Simulation summary

Within DFT-PBEsol, a two-dimensional crystal of Bi2Sb2SeSTe4 (remark: doubtful: it includes the strain energy of another functional's geometry) is found to have a mixing enthalpy ΔH_mix with respect to BiSbSeTe2 and BiSbSTe2 in the same 2D structure of -1.674 meV atom⁻¹.